- beta-N$_4$Si$_3$, complex of germanium on the silicon site and oxygen on the nitrogen site, lowest-energy configuration for each charge state: DFT-HSE06 (remark: not checked against measurements) ε(+1/-1) − E$_{VBM}$ at ΔV/V = -1.5% (hydrostatic) 2.990 eV, ε(+1/-1) − E$_{VBM}$ at ΔV/V = +1.5% (hydrostatic) 2.959 eV, ε(+1/-1) − E$_{VBM}$ at -2% biaxial (001) strain 3.060 eV, ε(+1/-1) − E$_{VBM}$ at +2% biaxial (001) strain 2.842 eV, ε(+1/-1) − E$_{VBM}$ for the lowest-energy orientation under [100] uniaxial stress at -1% strain 2.949 eV, ε(+1/-1) − E$_{VBM}$ for the lowest-energy orientation under [100] uniaxial stress at +1% strain 2.929 eV
- 4H-CSi, complex of beryllium on the silicon site and vanadium on the silicon site, lowest-energy configuration for each charge state: DFT-HSE06 (remark: not checked against measurements) ε(-1/-2) − E$_{VBM}$ at ΔV/V = -1.5% (hydrostatic) 2.029 eV, ε(-1/-2) − E$_{VBM}$ at ΔV/V = +1.5% (hydrostatic) 1.936 eV, ε(-1/-2) − E$_{VBM}$ at -2% biaxial (001) strain 2.048 eV, ε(-1/-2) − E$_{VBM}$ at +2% biaxial (001) strain 1.752 eV, ε(-1/-2) − E$_{VBM}$ for the lowest-energy orientation under [100] uniaxial stress at -1% strain 1.950 eV, ε(-1/-2) − E$_{VBM}$ for the lowest-energy orientation under [100] uniaxial stress at +1% strain 1.932 eV
- α-quartz GeO$_2$, complex of nitrogen on the oxygen site and nitrogen on the oxygen site, lowest-energy configuration for each charge state: DFT-HSE06 (remark: the supercell may bias an open shell's anisotropy; not checked against measurements) ε(+1/0) − E$_{VBM}$ at ΔV/V = -1.5% (hydrostatic) 3.137 eV, ε(+1/0) − E$_{VBM}$ at ΔV/V = +1.5% (hydrostatic) 3.113 eV, ε(+1/0) − E$_{VBM}$ at -2% biaxial (001) strain 3.147 eV, ε(+1/0) − E$_{VBM}$ at +2% biaxial (001) strain 3.083 eV, ε(+1/0) − E$_{VBM}$ for the lowest-energy orientation under [100] uniaxial stress at -1% strain 3.130 eV, ε(+1/0) − E$_{VBM}$ for the lowest-energy orientation under [100] uniaxial stress at +1% strain 3.108 eV
- alpha-quartz O$_2$Si, complex of carbon on the oxygen site and lithium in an interstitial position, lowest-energy configuration for each charge state: DFT-HSE06 (remark: the supercell may bias an open shell's anisotropy; not checked against measurements) ε(0/-1) − E$_{VBM}$ at ΔV/V = -1.5% (hydrostatic) 4.322 eV, ε(0/-1) − E$_{VBM}$ at ΔV/V = +1.5% (hydrostatic) 4.306 eV, ε(0/-1) − E$_{VBM}$ at -2% biaxial (001) strain 4.326 eV, ε(0/-1) − E$_{VBM}$ at +2% biaxial (001) strain 4.293 eV, ε(0/-1) − E$_{VBM}$ for the lowest-energy orientation under [100] uniaxial stress at -1% strain 4.320 eV, ε(0/-1) − E$_{VBM}$ for the lowest-energy orientation under [100] uniaxial stress at +1% strain 4.304 eV
- rhombohedral AlLaO$_3$, complex of calcium on the lanthanum site and magnesium on the aluminum site, lowest-energy configuration for each charge state: DFT-HSE06 (remark: rough, as the host's stress is far from linear; the pair may not be bound; not checked against measurements) ε(0/-2) − E$_{VBM}$ at ΔV/V = -1.5% (hydrostatic) 0.672 eV, ε(0/-2) − E$_{VBM}$ at ΔV/V = +1.5% (hydrostatic) 0.708 eV, ε(0/-2) − E$_{VBM}$ for the lowest-energy orientation under [100] uniaxial stress at -1% strain 0.632 eV
- zinc-blende CdTe (space group #216), cadmium divacancy, lowest-energy configuration for each charge state: DFT-HSE06 (remark: the pair may not be bound; not checked against measurements) ε(-2/-3) − E$_{VBM}$ at ΔV/V = -1.5% (hydrostatic) 1.326 eV, ε(-2/-3) − E$_{VBM}$ at ΔV/V = +1.5% (hydrostatic) 1.417 eV, defect level (-2/-3) above E$_v$ with -2% biaxial strain in the (001) plane, in the energetically preferred orientation 1.346 eV, defect level (-2/-3) above E$_v$ with +2% biaxial strain in the (001) plane, in the energetically preferred orientation 1.356 eV, ε(-2/-3) − E$_{VBM}$ for the lowest-energy orientation under [110] uniaxial stress at -1% strain 1.348 eV, ε(-2/-3) − E$_{VBM}$ for the lowest-energy orientation under [110] uniaxial stress at +1% strain 1.367 eV
- alpha-Al2O3 (space group R-3c), Zn on Al's site next to Zr on Al's site, in its lowest form at each charge: DFT-HSE06 (remark: the supercell may bias an open shell's anisotropy; its two charges lie on unlike sites or axes; not checked against measurements) ε(+1/0) − E$_{VBM}$ at ΔV/V = -1.5% (hydrostatic) 0.587 eV, ε(+1/0) − E$_{VBM}$ at ΔV/V = +1.5% (hydrostatic) 0.594 eV, ε(+1/0) − E$_{VBM}$ at -2% biaxial (001) strain 0.582 eV, ε(+1/0) − E$_{VBM}$ at +2% biaxial (001) strain 0.429 eV, ε(+1/0) − E$_{VBM}$ for the lowest-energy orientation under [100] uniaxial stress at -1% strain 0.593 eV, ε(+1/0) − E$_{VBM}$ for the lowest-energy orientation under [100] uniaxial stress at +1% strain 0.575 eV
- cubic diamond (C), substitutional iron dopant, lowest-energy configuration for each charge state: DFT-HSE06 ε(+1/0) − E$_{VBM}$ at ΔV/V = -1.5% (hydrostatic) 0.354 eV, ε(+1/0) − E$_{VBM}$ at ΔV/V = +1.5% (hydrostatic) 0.371 eV, defect level (+1/0) above E$_v$ with -2% biaxial strain in the (001) plane, in the energetically preferred orientation 0.288 eV, defect level (+1/0) above E$_v$ with +2% biaxial strain in the (001) plane, in the energetically preferred orientation 0.175 eV, ε(+1/0) − E$_{VBM}$ for the lowest-energy orientation under [110] uniaxial stress at -1% strain 0.329 eV, ε(+1/0) − E$_{VBM}$ for the lowest-energy orientation under [110] uniaxial stress at +1% strain 0.315 eV
- zinc-blende AsGa (space group #216), complex of magnesium on the gallium site and an arsenic monovacancy, lowest-energy configuration for each charge state: DFT-HSE06 (remark: the spin is unsure) ε(-1/-2) − E$_{VBM}$ at ΔV/V = -1.5% (hydrostatic) 1.052 eV, defect level (-1/-2) above E$_v$ with -2% biaxial strain in the (001) plane, in the energetically preferred orientation 0.837 eV, ε(-1/-2) − E$_{VBM}$ for the lowest-energy orientation under [110] uniaxial stress at -1% strain 0.968 eV
- tetragonal HfO$_4$Si (space group #141), complex of titanium on the hafnium site and hydrogen in an interstitial position, lowest-energy configuration for each charge state: DFT-HSE06 (remark: the supercell may bias an open shell's anisotropy; not checked against measurements) ε(+1/0) − E$_{VBM}$ at ΔV/V = -1.5% (hydrostatic) 3.420 eV, ε(+1/0) − E$_{VBM}$ at ΔV/V = +1.5% (hydrostatic) 3.221 eV, ε(+1/0) − E$_{VBM}$ at -2% biaxial (001) strain 3.537 eV, ε(+1/0) − E$_{VBM}$ at +2% biaxial (001) strain 3.123 eV, ε(+1/0) − E$_{VBM}$ for the lowest-energy orientation under [100] uniaxial stress at -1% strain 3.390 eV, ε(+1/0) − E$_{VBM}$ for the lowest-energy orientation under [100] uniaxial stress at +1% strain 3.293 eV
- zinc-blende AlAs (space group F-43m), Cr on Al's site, in its lowest form at each charge: DFT-HSE06 (remark: not checked against measurements) ε(0/-1) − E$_{VBM}$ at ΔV/V = -1.5% (hydrostatic) 1.012 eV, ε(0/-1) − E$_{VBM}$ at ΔV/V = +1.5% (hydrostatic) 0.962 eV, defect level (0/-1) above E$_v$ with -2% biaxial strain in the (001) plane, in the energetically preferred orientation 0.996 eV, defect level (0/-1) above E$_v$ with +2% biaxial strain in the (001) plane, in the energetically preferred orientation 0.787 eV, ε(0/-1) − E$_{VBM}$ for the lowest-energy orientation under [110] uniaxial stress at -1% strain 0.932 eV, ε(0/-1) − E$_{VBM}$ for the lowest-energy orientation under [110] uniaxial stress at +1% strain 0.970 eV
- monoclinic HfO$_2$ (space group #14), complex of sulfur on the oxygen site and an oxygen monovacancy, lowest-energy configuration for each charge state: DFT-HSE06 (remark: the supercell may bias an open shell's anisotropy; its two charges lie on unlike sites or axes; not checked against measurements) ε(+2/+1) − E$_{VBM}$ at ΔV/V = -1.5% (hydrostatic) 4.215 eV, ε(+2/+1) − E$_{VBM}$ at ΔV/V = +1.5% (hydrostatic) 4.425 eV, ε(+2/+1) − E$_{VBM}$ at -2% biaxial (001) strain 4.474 eV, ε(+2/+1) − E$_{VBM}$ at +2% biaxial (001) strain 4.271 eV, CTL (+2/+1) referenced to the valence band edge at -1% strain, uniaxial loading along [100] 4.284 eV, CTL (+2/+1) referenced to the valence band edge at +1% strain, uniaxial loading along [100] 4.358 eV
- cubic SZn, gold on the zinc site, lowest-energy configuration for each charge state: DFT-HSE06 (remark: the spin is unsure; not checked against measurements) ε(+1/0) − E$_{VBM}$ at ΔV/V = -1.5% (hydrostatic) 0.219 eV, ε(+1/0) − E$_{VBM}$ at ΔV/V = +1.5% (hydrostatic) 0.250 eV, defect level (+1/0) above E$_v$ with -2% biaxial strain in the (001) plane, in the energetically preferred orientation 0.185 eV, defect level (+1/0) above E$_v$ with +2% biaxial strain in the (001) plane, in the energetically preferred orientation 0.108 eV, ε(+1/0) − E$_{VBM}$ for the lowest-energy orientation under [110] uniaxial stress at -1% strain 0.177 eV, ε(+1/0) − E$_{VBM}$ for the lowest-energy orientation under [110] uniaxial stress at +1% strain 0.222 eV
- HfO$_4$Zr (space group #7), complex of yttrium on the hafnium site and hydrogen in an interstitial position, ordered phase of the alloy, minimum-energy defect configuration at each q: DFT-HSE06 (remark: not checked against measurements) ε(0/-2) − E$_{VBM}$ at ΔV/V = -1.5% (hydrostatic) 4.050 eV, ε(0/-2) − E$_{VBM}$ at ΔV/V = +1.5% (hydrostatic) 4.019 eV, ε(0/-2) − E$_{VBM}$ at -2% biaxial (001) strain 3.969 eV, ε(0/-2) − E$_{VBM}$ at +2% biaxial (001) strain 4.075 eV, CTL (0/-2) referenced to the valence band edge at -1% strain, uniaxial loading along [100] 3.997 eV, CTL (0/-2) referenced to the valence band edge at +1% strain, uniaxial loading along [100] 4.061 eV
- zinc-blende GaP, vanadium on the gallium site, lowest-energy configuration for each charge state: DFT-HSE06 (remark: not checked against measurements) ε(0/-1) − E$_{VBM}$ at ΔV/V = -1.5% (hydrostatic) 1.635 eV, ε(0/-1) − E$_{VBM}$ at ΔV/V = +1.5% (hydrostatic) 1.608 eV, defect level (0/-1) above E$_v$ with -2% biaxial strain in the (001) plane, in the energetically preferred orientation 1.533 eV, defect level (0/-1) above E$_v$ with +2% biaxial strain in the (001) plane, in the energetically preferred orientation 1.419 eV, ε(0/-1) − E$_{VBM}$ for the lowest-energy orientation under [110] uniaxial stress at -1% strain 1.554 eV, ε(0/-1) − E$_{VBM}$ for the lowest-energy orientation under [110] uniaxial stress at +1% strain 1.556 eV
- zinc-blende ZnSe (space group F-43m), vacancy of Zn, in its lowest form at each charge: DFT-HSE06 (remark: not checked against measurements) ε(0/-1) − E$_{VBM}$ at ΔV/V = -1.5% (hydrostatic) 0.627 eV
- diamond cubic Si, complex of a substitutional sulfur dopant and oxygen in an interstitial position, lowest-energy configuration for each charge state: DFT-HSE06 ε(+2/+1) − E$_{VBM}$ at ΔV/V = -1.5% (hydrostatic) 0.492 eV, ε(+2/+1) − E$_{VBM}$ at ΔV/V = +1.5% (hydrostatic) 0.453 eV, defect level (+2/+1) above E$_v$ with +2% biaxial strain in the (001) plane, in the energetically preferred orientation 0.237 eV, ε(+2/+1) − E$_{VBM}$ for the lowest-energy orientation under [110] uniaxial stress at -1% strain 0.371 eV, ε(+2/+1) − E$_{VBM}$ for the lowest-energy orientation under [110] uniaxial stress at +1% strain 0.375 eV
- zinc-blende InP (space group #216), technetium on the indium site, lowest-energy configuration for each charge state: DFT-HSE06 (remark: a charge isn't stable at this strain) ε(+2/+1) − E$_{VBM}$ at ΔV/V = -1.5% (hydrostatic) -0.011 eV, ε(+2/+1) − E$_{VBM}$ at -2% biaxial (001) strain -0.084 eV, ε(+2/+1) − E$_{VBM}$ at +2% biaxial (001) strain -0.057 eV, CTL (+2/+1) referenced to the valence band edge at -1% strain, uniaxial loading along [110] -0.039 eV
- wurtzite AlN (space group #186), complex of hafnium on the aluminum site and silicon on the aluminum site, lowest-energy configuration for each charge state: DFT-HSE06 (remark: not checked against measurements) ε(+1/0) − E$_{VBM}$ at ΔV/V = -1.5% (hydrostatic) 4.681 eV, ε(+1/0) − E$_{VBM}$ at ΔV/V = +1.5% (hydrostatic) 4.584 eV, ε(+1/0) − E$_{VBM}$ at -2% biaxial (001) strain 4.694 eV, ε(+1/0) − E$_{VBM}$ at +2% biaxial (001) strain 4.508 eV, ε(+1/0) − E$_{VBM}$ for the lowest-energy orientation under [100] uniaxial stress at -1% strain 4.646 eV, ε(+1/0) − E$_{VBM}$ for the lowest-energy orientation under [100] uniaxial stress at +1% strain 4.624 eV
- rock-salt MgO, complex of gallium on the magnesium site and scandium on the magnesium site, lowest-energy configuration for each charge state: DFT-HSE06 (remark: the supercell may bias an open shell's anisotropy; not checked against measurements) ε(0/-1) − E$_{VBM}$ at ΔV/V = -1.5% (hydrostatic) 6.484 eV, ε(0/-1) − E$_{VBM}$ at ΔV/V = +1.5% (hydrostatic) 6.352 eV, defect level (0/-1) above E$_v$ with -2% biaxial strain in the (001) plane, in the energetically preferred orientation 6.437 eV, ε(0/-1) − E$_{VBM}$ for the lowest-energy orientation under [110] uniaxial stress at -1% strain 6.408 eV, ε(0/-1) − E$_{VBM}$ for the lowest-energy orientation under [110] uniaxial stress at +1% strain 6.360 eV